Q: What does DFT (PBE) give for NbInN2 [P4/mmm, No. 123] (remark: doubtful: it includes the strain energy of another functional's geometry)?
A: The mixing energy relative to InN and NbN in the Fm-3m structure is 282.5 meV per atom.